Calculations on the gas-phase dissociative ionization e⁻ + MoO2HCl → MoO2Cl + H⁺ + 2 e⁻ with B2GP-PLYP-D3(BJ)//ωB97X-D3(BJ) (remark: not checked against measurements) yield a thermochemical threshold energy at 0 K of 16.56 eV.